DFT results

## HfCoGe2 [#129]
DFT (r2SCAN) results
mean Hf Bader volume: 13.7 Å³
mean Co Bader volume: 12.2 Å³
mean Ge Bader volume: 18.6 Å³

## C22H29BO4 [#1]
r2SCAN with spin–orbit coupling results
SOC-induced valence-band spin splitting: 0.00 meV
spin splitting Δ_CB: 0.00 meV